formula; system; functional; remark; Hirshfeld charge on the Mo in the product [e]
gas-phase reaction Mo(MeCp)(CO)(NO) + Si(NH2)(OSiH3)3 → MoH(NHSi(OSiH3)3)(MeCp)(CO)(NO); "second reactant: a molecular model of an amino group on oxide; surface modeled: silicon oxynitride"; ωB97X-D3(BJ); the path may end in a higher isomer of the product; 0.49